compound; symmetry; system; theory; result
tetragonal N2TiZr; P4/mmm; Zr 3d XPS peak, reference: zirconium, in space group 194; r²SCAN; "binding energy below the Fermi energy 179.49 eV; binding energy shift ΔEB 0.69 eV; initial-state term of the binding energy shift ΔEB 0.34 eV; core-hole screening contribution to the binding energy shift 0.35 eV"
rhombohedral lithium iron(III) phosphate; -; evaluated at temperature T = 300 K; r2SCAN+U; "frequency below which phonons contribute 50% of κL 66 cm-1; frequency below which phonons contribute 90% of κL 165 cm-1"